methylated a-SiO2 (SiOCH model) with 2.8 Si-CH3 and 1.4 OH per nm², reaction O-H* + HfCp2Me2 → O-Hf(C5H5)Me2* + CpH (HfCp2Me2 = bis(cyclopentadienyl)dimethylhafnium), 10 Pa gas pressure, 1.45 nm² cell by transition-state theory on optB88-vdW//r²SCAN+rVV10 (remark: r2SCAN+rVV10 missed its lab check on sticking probabilities; one patch of a glass that a learned potential made; the slab may have a lower form; with estimated vibrations) => log10 of the net rate per site in s⁻¹ at 150 °C, for this reaction in the absence of competing ones -5.1, log10 of the net rate per site in s⁻¹ at 250 °C, for this reaction in the absence of competing ones -4.7, log10 of the net rate per site in s⁻¹ at 350 °C, for this reaction in the absence of competing ones -4.4, log10 of the net rate per site in s⁻¹ at 450 °C, for this reaction in the absence of competing ones -4.2